Simulation summary

formula  symmetry  case  functional  result
ScNiBi  F-43m, cubic  constrained to the ScNiSb lattice  DFT (r2SCAN)  Hill-averaged shear modulus G_H 72.82 GPa; Young's modulus (Voigt–Reuss–Hill average) 184.6 GPa; single-crystal elastic constant C11 241.7 GPa; single-crystal elastic constant C12 77.82 GPa; single-crystal elastic constant C44 67.32 GPa
ZrGe2SiO8  Cmm2, orthorhombic  -  rigid-ion Morse (force field)  Hill-averaged shear modulus G_H 141.8 GPa; Young's modulus (Voigt–Reuss–Hill average) 364.5 GPa